| compound | space group | theory | electron effective mass [electron masses] |
|---|---|---|---|
| KInCl3 | P-3 | r2SCAN+rVV10 | 1.10 |